crystal	case	method	Wiberg bond index of the In–P bond to the leaving group	partial charge on the central In from IAO population analysis [e]	intrinsic atomic orbital (IAO) charge of the departing phosphorus [e]
second intermediate in the aqueous oxidation of the In-P bond of InCl2(H2O)-PH2 (a cluster model of InP) by H2O2	3 further explicit waters, etchant at 1 mol/L, multistep oxidation; at this point: with the bond whole and a new group other than water on the metal	ωB97M-V/SMD//B3LYP-D4	0.47	1.19	0.21
the second intermediate in the aqueous cleavage of the In-P bond of InCl2(H2O)-PH2 (a cluster model of InP) by H3PO4	3 further explicit waters, etchant at 1 mol/L, a path on which the metal first binds the new group; at this point: with the bond whole and a new group other than water on the metal	ωB97M-V/SMD//B3LYP-D4	0.49	1.20	0.22